Simulation summary

crystal & space group & case & method & result \\
\hline
tetragonal Mg$_6$CdZnO$_8$ & P4/mmm & - & DFT (r2SCAN) & electron polaron coupling constant α 1.61; polaron binding energy for electrons 123 meV; electron polaron mass 0.40 m₀; average LO phonon energy 75 meV \\
Ti10Ga6N & P-31m & - & DFT (r2SCAN) & % change in a per 1% change in cell volume 0.29; % change in c per 1% change in cell volume 0.42 \\
tetragonal AgIn$_5$Se$_4$S$_4$ & P$\bar{4}$2m & free holes & HSE06 + SOC & Seebeck coefficient α for a doping density of 1e+18/cm³ at 300 K 660 μV K⁻¹; Seebeck coefficient α for a doping density of 1e+19/cm³ at 300 K 461 μV K⁻¹; Seebeck coefficient α for a doping density of 1e+20/cm³ at 300 K 263 μV K⁻¹; Seebeck coefficient α for a doping density of 1e+21/cm³ at 300 K 78 μV K⁻¹ \\
half-Heusler MgPdSb & - & - & DFT (r2SCAN) & average frequency weighted by the Mg partial VDOS 212 cm⁻¹; average frequency weighted by the Pd partial VDOS 118 cm⁻¹; average frequency weighted by the Sb partial VDOS 121 cm⁻¹ \\
monoclinic SrFe$_3$O(PO$_4$)$_3$ & P2$_1$/m & at T = 300 K & r2SCAN+U & a-axis lattice thermal conductivity of a single 100 nm grain 1.3 W/m-K; lattice contribution to the thermal conductivity along b within one grain of size 100 nm 3.2 W/m-K; lattice thermal conductivity κ$_L$ of an individual 100 nm crystallite along the c axis 1.5 W/m-K \\
monoclinic CaLaCrVO$_6$ & Pc & - & r2SCAN+U and HSE06 & strongest IR peak position 351 cm⁻¹; intensity of the strongest IR band 1997 km/mol; total infrared absorption intensity 13576 km/mol; highest LO frequency of the IR-active modes 769 cm⁻¹ \\
orthorhombic BaYCuTe$_3$ & Cmcm & electron carriers & HSE06 + SOC & maximum PF/τ at 300 K 3.3 ×10¹⁰ W/(m K² s); maximum PF/τ at 600 K 9.1 ×10¹⁰ W/(m K² s); maximum PF/τ at 900 K 16 ×10¹⁰ W/(m K² s) \\
LaO2 & P-1 & - & DFT (r2SCAN) & La RMS displacement per axis at 298 K 0.078 Å; O RMS displacement per axis at 298 K 0.113 Å \\